{"compound": "CaIn2Bi2(10-10)", "space_group": "P63/mmc", "system": "8.0 Å thick layer", "method": "HSE06", "remark": "doubtful: it includes the strain energy of another functional's geometry", "specific surface energy [J/m²]": 0.62}
{"compound": "Mn2Fe3Pd(010)", "space_group": "C2/m", "system": "5.3 Å thick layer", "method": "r2SCAN", "remark": "doubtful: it includes the strain energy of another functional's geometry", "specific surface energy [J/m²]": 1.35}
{"compound": "BaSnS3(001)", "space_group": "Pnma", "system": "21.8 Å thick layer", "method": "r2SCAN", "specific surface energy [J/m²]": 0.62}
{"compound": "Y4Ru2Ag(10-11)", "space_group": "R-3m", "system": "8.2 Å thick layer", "method": "PBEsol", "specific surface energy [J/m²]": 1.18}
{"compound": "MgPtO3", "space_group": "R3c", "system": "(11-20) surface, 10.3 Å film", "method": "r2SCAN", "specific surface energy [J/m²]": 2.09}
{"compound": "Hf2In5(100)", "space_group": "P4/mbm", "system": "5.1 Å thick layer", "method": "r2SCAN+SOC", "specific surface energy [J/m²]": 1.05}
{"compound": "Sr2LuNbO6 double perovskite(010)", "system": "5.8 Å thick layer", "method": "HSE06", "specific surface energy [J/m²]": 1.04}
{"compound": "TaPt5(100)", "space_group": "C2/m", "system": "12.6 Å thick layer", "method": "r2SCAN+SOC", "remark": "doubtful: it includes the strain energy of another functional's geometry", "specific surface energy [J/m²]": 2.10}
{"compound": "ScPd2In7(100)", "space_group": "I4/mmm", "system": "4.5 Å thick layer", "method": "PBEsol", "specific surface energy [J/m²]": 0.95}
{"compound": "Ca2Zn3Ge(110)", "space_group": "Pmc21", "system": "11.4 Å thick layer", "method": "HSE06", "remark": "doubtful: it includes the strain energy of another functional's geometry", "specific surface energy [J/m²]": 1.09}
{"compound": "Sc4PdNi3", "space_group": "R-3m", "system": "(10-10) surface, 5.2 Å film", "method": "HSE06", "remark": "doubtful: it includes the strain energy of another functional's geometry", "specific surface energy [J/m²]": 1.45}
{"compound": "V4Ru4Ni5", "space_group": "I4/m", "system": "(100) surface, 13.8 Å film", "method": "r2SCAN", "specific surface energy [J/m²]": 3.00}
{"compound": "AlB3As4", "space_group": "R3m", "system": "(11-20) surface, 7.0 Å film", "method": "r2SCAN", "specific surface energy [J/m²]": 0.91}
{"compound": "Ba2Sr6Au", "space_group": "Fm-3m", "system": "(111) surface, 21.1 Å film", "method": "HSE03", "remark": "doubtful: it includes the strain energy of another functional's geometry", "specific surface energy [J/m²]": 0.30}
{"compound": "ScMnRh2", "space_group": "Fm-3m", "system": "(110) surface, 4.4 Å film", "method": "r2SCAN", "specific surface energy [J/m²]": 1.81}
{"compound": "MgVN2(10-10)", "space_group": "R-3m", "system": "4.2 Å thick layer", "method": "SevenNet-0 (machine-learned potential)", "specific surface energy [J/m²]": 2.30}
{"compound": "rock salt yttrium antimonide(001)", "system": "9.2 Å thick layer", "method": "r2SCAN", "specific surface energy [J/m²]": 0.61}
{"compound": "RbAgHgTe2(100)", "space_group": "C2/m", "system": "6.9 Å thick layer", "method": "PET-OMAD-S (machine-learned potential)", "specific surface energy [J/m²]": 0.15}
{"compound": "Co3Ni2(10-11)", "space_group": "R-3m", "system": "6.3 Å thick layer", "method": "LDA", "remark": "doubtful: it includes the strain energy of another functional's geometry", "specific surface energy [J/m²]": 3.42}
{"compound": "Ti5In2Bi(100)", "space_group": "I4/mmm", "system": "6.3 Å thick layer", "method": "PET-OMat-S (machine-learned potential)", "specific surface energy [J/m²]": 1.14}
{"compound": "CaAgF4(001)", "space_group": "I41/a", "system": "10.1 Å thick layer", "method": "SevenNet-0+D3(BJ) (machine-learned potential)", "specific surface energy [J/m²]": 0.49}
{"compound": "Y3AlN(110)", "space_group": "Cmcm", "system": "10.2 Å thick layer", "method": "r2SCAN+SOC", "remark": "doubtful: it includes the strain energy of another functional's geometry", "specific surface energy [J/m²]": 1.14}
{"compound": "SrPtPdO6(11-20)", "space_group": "P312", "system": "10.4 Å thick layer", "method": "PBEsol", "specific surface energy [J/m²]": 1.30}
{"compound": "AgSbS(100)", "space_group": "Pnma", "system": "18.5 Å thick layer", "method": "mBEEF", "remark": "doubtful: it includes the strain energy of another functional's geometry", "specific surface energy [J/m²]": 0.18}
{"compound": "HfNb2P(010)", "space_group": "Cmcm", "system": "14.7 Å thick layer", "method": "r2SCAN", "specific surface energy [J/m²]": 2.42}
{"compound": "Hf2Ni2Sn(101)", "space_group": "P42/mnm", "system": "9.7 Å thick layer", "method": "r2SCAN", "specific surface energy [J/m²]": 1.81}
{"compound": "HfPtSi(010)", "space_group": "P21/m", "system": "3.9 Å thick layer", "method": "rev-vdW-DF2", "remark": "doubtful: it includes the strain energy of another functional's geometry", "specific surface energy [J/m²]": 2.42}
{"compound": "Cd4S3Te(11-20)", "space_group": "R3m", "system": "10.6 Å thick layer", "method": "HSE06", "specific surface energy [J/m²]": 0.28}
{"compound": "HfPd4Zn5(101)", "space_group": "P4/mmm", "system": "12.1 Å thick layer", "method": "WC", "remark": "doubtful: it includes the strain energy of another functional's geometry", "specific surface energy [J/m²]": 1.99}
{"compound": "NbNi2(110)", "space_group": "Cmcm", "system": "7.7 Å thick layer", "method": "r2SCAN", "remark": "doubtful: it includes the strain energy of another functional's geometry", "specific surface energy [J/m²]": 2.34}
{"compound": "BaAgI3(001)", "space_group": "C2/m", "system": "10.2 Å thick layer", "method": "MACE-MPA-0 (machine-learned potential)", "specific surface energy [J/m²]": 0.08}
{"compound": "Ba2AuN(11-20)", "space_group": "R3m", "system": "4.0 Å thick layer", "method": "PBEsol", "specific surface energy [J/m²]": 0.32}